First-principles data

AuCdAlTe3 in Cm
functional: DFT (PBEsol)
enthalpy of formation: -0.3 eV per atom